With r2SCAN, we obtain for a neutral Zn-on-In antisite in Mg5ZnIn2 (C2/m) (32-atom cell, from the pure elements) a formation enthalpy of 0.25 eV. With TPSS, we obtain for niobium at the rhodium position (Nb_Rh) in CsCl-type RhIn (on 1 of 16 sublattice sites) (remark: doubtful: it includes the strain energy of another functional's geometry) an energy of substitution of 1.75 eV. Calculations on a neutral Te vacancy (site 1 of 5) in Sn2Ge5Se2Te5 (Cm) (42-atom cell) with r2SCAN yield a mean outward displacement of first-shell atoms from the defect site of -0.201 Å and a largest host-atom relaxation distance of 0.998 Å. With optB88-vdW, we obtain for a sheet of GeSSe (remark: doubtful) an ionization potential of 4.66 eV. With HSE06, we obtain for GaB2P2Sb (P3m1, trigonal) a calculated band gap of 0.91 eV. Calculations on HfNiP (hafnium nickel phosphide) (Pnma, orthorhombic) with HSE06 yield a calculated band gap of 0.00 eV. With LDA, we obtain for the neutral nitrogen interstitial (N_i) in Hf2Te3 (hafnium telluride) (R-3, rhombohedral) (supercell size: 30 atoms, chemical potential limit: Te-rich) (remark: doubtful: it includes the strain energy of another functional's geometry) a formation enthalpy of -1.84 eV. With r2SCAN, we obtain for a L21 ScPt2In(110) slab (9.2 Å slab) a calculated band gap of 0.00 eV. Measurements on Ti3Pt (Pm-3n) find a = 5.032 Å (A15). Calculations on Cr3Si-type Ti3Pt with PBEsol yield a lattice constant a of 4.982 Å. With r2SCAN, we obtain for aluminum at the indium position (Al_In) in β-W-type Nb3In (on 1 of 8 sublattice sites) a DOS near E_F (about ±0.4 eV) of 1.228 states/eV per atom. Calculations on a neutral Mg vacancy (12-fold site) in CaMg6Cu6 (P6/mmm) (39-atom cell) with HSE06 yield a DOS near E_F (about ±0.4 eV) of 0.331 states/eV per atom. With r2SCAN+D3(BJ), we obtain for ZrTiSnSe6 (zirconium titanium tin selenide) (P3m1, trigonal) a lattice constant a of 3.728 Å and a cell parameter along the c axis of 18.39 Å. With PBEsol, we obtain for TiPt4Au4 intermetallic (Cm, monoclinic) a formation enthalpy of -0.30 eV atom⁻¹. With PBEsol, we obtain for cobalt at the ruthenium position (Co_Ru) in Mg2RuPt9 intermetallic (P4/mmm, tetragonal) (on 1 of 4 sublattice sites) a DOS near E_F (about ±0.4 eV) of 0.920 states/eV per atom, a spin polarisation near the Fermi level of -4.58 %, a net spin magnetic moment per cell of 3.699 μB and a maximum local spin moment of 2.077 μB. With WC, we obtain for the (110) surface plane of Zr2AuAg intermetallic (P4/mmm, tetragonal) (8.6 Å slab) a DOS near E_F (about ±0.2 eV) of 1.278 states/eV per atom. With PBEsol, we obtain for phosphorus at the oxygen position (P_O) in 2H-CuAlO2 (P63/mmc, hexagonal) (on 1 of 16 sublattice sites) a net spin magnetic moment per cell of 1.003 μB and a maximum local spin moment of 0.251 μB. With r2SCAN, we obtain for Cr substituting for Mg in rock-salt MgSe (Fm-3m) (1 in 16) a net spin magnetic moment per cell of 4.001 μB and a maximum local spin moment of 3.806 μB. With r2SCAN+D3(BJ), we obtain for a neutral native hafnium interstitial (Hf_i) in HfZrVS6 (hafnium zirconium vanadium sulfide) (R3, rhombohedral) (36-site supercell, all Δμ = 0 relative to the elemental phases) (remark: doubtful: the run may have ended in a false, metastable or unconverged electronic or spin state) a formation enthalpy of -5.53 eV. With TASK, we obtain for a (0001) film of VSn2 (about 7 Å thick, with Pb for the outermost Sn) (remark: doubtful) a DOS near E_F (about ±0.2 eV) of 0.447 states/eV per atom and a spin polarisation near the Fermi level of -20.16 %. With vdW-DF-cx, we obtain for neutral indium on the tellurium site (In_Te) (next to 2 In, 1 La and 3 Sr) in Sr2LaInTe4 (strontium lanthanum indium telluride) (P2/m, monoclinic) (32 atoms/cell) a calculated maximum gap around the Fermi energy of 0.576 eV and a calculated HOMO-LUMO gap of 0.000 eV. Calculations on the (010) surface of La6GeTe3S2 (C2/m) (19.3 Å film) with PBEsol yield a work function Φ of 2.60 eV. With HSE06, we obtain for Cu4C4N4TeSeS2 (Cm) a ρ of 3.249 g cm⁻³, a mean NN distance of 1.511 Å, a lattice constant a of 12.09 Å, a lattice parameter b of 8.154 Å, a cell parameter along the c axis of 7.322 Å and a cell angle beta (conventional cell) of 117.1 degrees. With MACE-MPA-0 (machine-learned potential), we obtain for KNaPH (P3m1, trigonal) a compression modulus of 20 GPa. Calculations on a (110) film of MgYAuCu (about 7 Å thick) with SCAN+rVV10 (remark: doubtful) yield a work function Φ of 3.48 eV.